First-principles data

initially bare wurtzite ZnO(10-10) after replacing 0.7 O per nm² by 2 Br apiece, 1.34 nm² cell by r2SCAN+rVV10 → shift of the vacuum level from the unmodified surface (against the potential deep in the slab) 0.26 eV
LaSi2 [I41/amd], interstitial Si by r2SCAN meta-GGA → relaxation volume (216-site supercell) 24.9 Å³, distance from the defect atom to the nearest Si atom 2.39 Å, Bader charge of the Si defect atom -0.61 e